Calculated properties

[HSE06] Sr₄YTi₃O₁₂ (space group Im3̄m): calculated band gap = 0.00 eV
[r2SCAN] RhIrP₆ (space group C2/m): colour CIELAB (L*) = 70, colour CIELAB (a*) = -1, colour CIELAB (b*) = -4, colour CIELAB (C*) = 4
[r2SCAN] Mg₂Ga₅ (space group I4/mmm): nearest neighbours (Ga–Ga) = 2.57 Å, nearest neighbours (Mg–Ga) = 2.83 Å
[r2SCAN] CdBeSe2 (space group P-4m2): electron mass (in the ab plane) = 0.17 m_e, electron mass (along c) = 0.21 m_e
[r2SCAN] DyAl2 (space group Fd-3m): states at the Fermi level per eV per atom of its element (Dy 5d) = 1.13, states at the Fermi level per eV per atom of its element (Al 3p) = 0.38
[r2SCAN+rVV10 shifted to the HSE06 gap] Cs₂TlSbBr₆ (space group P2₁/c): refractive index at 589 nm (along a) = 2.42, refractive index at 589 nm (along b) = 2.47, refractive index at 589 nm (perpendicular to the ab plane) = 2.62
[r2SCAN shifted to the HSE06 gap] Rb3Ca(AsO4)2 (space group C2/m): refractive index at long wavelengths = 1.75, electronic permittivity = 3.08, refractive index at 589 nm = 1.91, birefringence at long wavelengths = 0.314, birefringence at 589 nm = 0.653, onset of direct absorption at 1 per μm = 2.57 eV
[r2SCAN+rVV10] CuC10N3H9Cl2 (space group C2): bulk modulus = 15 GPa
[r2SCAN] YBO₂Se (space group Cmc2₁): gap slope with pressure = -41.3 meV/GPa, calculated gap slope with log volume = 2.18 eV, calculated least direct gap slope with log volume = -0.20 eV, hydrostatic bulk modulus = 52.9 GPa
[r2SCAN+rVV10] C15H15BF4N2 (space group P21): electrons per atom (filled shells, N 2p) = 3.2, band centre from the valence band top (filled shells, N 2p) = -5.23 eV, electrons per atom (filled shells, F 2p) = 5.6, band centre from the valence band top (filled shells, F 2p) = -4.12 eV
[r2SCAN] Ti₄Pd₅ (space group P6₃/mcm): magnetic moment = 0.00 μB per atom
[r2SCAN+rVV10] Y₄Sb₂AsTe (space group P2/m): states at the Fermi level = 0.23 per eV per atom
[r2SCAN] La₂RhCu₂ (space group C2/m): formation energy = -0.39 eV per atom
[r2SCAN+rVV10] Sr₃ThS₇ (space group Imm2): volume = 25.6 Å³ per atom
[r2SCAN+U] AgCrMo₂O₈ (space group P3̄m1): electron mass (in the ab plane) = 1.6 m_e, electron mass (along c) = 29 m_e
[r2SCAN] Sc₃ZrAg₂ (space group P4/mmm): permittivity at 633 nm (ε1) = -5.5, permittivity at 633 nm (ε2) = 12
[r2SCAN+rVV10] C₁₆H₁₆CdO₁₀S (space group C2): mean Bader charge (Cd) = 1.40 e, mean Bader charge (H) = 0.23 e, mean Bader charge (C) = 0.31 e, mean Bader charge (O) = -1.27 e, mean Bader charge (S) = 2.67 e
[r2SCAN+U shifted to the HSE06 gap] Sr2YCu2NiO7 (space group Ima2): calculated onset above band gap = 0.20 eV, onset of direct absorption at 10 per μm = 2.60 eV, direct absorption at 589 nm = 0.00 per μm, efficiency of an ideal solar cell 0.5 μm thick by direct absorption = 14.9 %
[r2SCAN+rVV10 shifted to the HSE06 gap] C₁₄H₁₉N₇ (space group P1̄): onset of direct absorption at 1 per μm = 5.54 eV, calculated onset above band gap = 0.07 eV, onset of direct absorption at 10 per μm = 5.65 eV, direct absorption at 589 nm = 0.00 per μm, efficiency of an ideal solar cell 0.5 μm thick by direct absorption = 0.0 %
[r2SCAN] PbTcO₄Cl (space group Pmn2₁): nearest neighbours (Tc–O) = 1.69 Å, nearest neighbours (Pb–O) = 2.49 Å, nearest neighbours (Pb–Cl) = 2.83 Å
[r2SCAN] SrSi (space group Cmcm): resistivity times mean free path along worst axis = 64.1 ×10⁻¹⁶ Ω m²
[r2SCAN] Tb₃Rh₃Ga₈ (space group Immm): colour CIELAB (L*) = 77, colour CIELAB (a*) = 2, colour CIELAB (b*) = 1, colour CIELAB (C*) = 2
[r2SCAN+rVV10] C₈H₂₂N₈NiO₁₀ (space group P1̄): elastic constant (C45) = 2.8 GPa, elastic constant (C46) = -3.4 GPa, elastic constant (C56) = -4.3 GPa
[r2SCAN] Ba9Sr2Ca (space group P4/mmm): log moment slope with log volume = 0.12, hydrostatic bulk modulus = 9.7 GPa